Computed values

| formula | system | method | remark | initial-state Zn 1s core-level binding energy shift relative to the Zn average in the defect-free film [eV] | initial-state Zn 1s core-level binding energy shift relative to the same atom in the defect-free structure [eV] |
|---|---|---|---|---|---|
| amorphous InGaZnO4 of low density (5.24 g/cm³) | Zn atom (bonded to 3 O and 1 H; to 5 O without the defect; 1.63 Å from the defect) at an O vacancy holding one H (charge -1; as H on metal; the missing O was bonded to 1 In, 1 Ga and 1 Zn; nearest metals Zn at 1.6 Å, Ga at 2.1 Å, In at 2.7 Å, In at 3.6 Å and In at 3.7 Å) | r²SCAN | not checked against measurements; a learned potential made the glass; metals trap two of the electrons, and in HSE06 such forms are almost never as stable as charge +1; includes a lasting rearrangement of the glass; without the cell's charged background, about 0.2 eV higher per unit of positive charge; with the core hole its sign may differ | 1.21 | 0.95 |